1. bare Cu(111) surface, surface Cu atom (bonded to 9 Cu, and to 2 C of the adsorbate; 0.2 Å above the adsorbate-free surface's top heavy atom) beside intact adsorbed C2H4, coverage 1.14 per nm²: PBEsol ΔSCF on r²SCAN+rVV10 geometries Cu 2p3/2 BE (vs. E$_{F}$, one-point calibration to experiment) 933.01 eV, Cu 2p3/2 relative binding energy (substrate line set to zero) 0.20 eV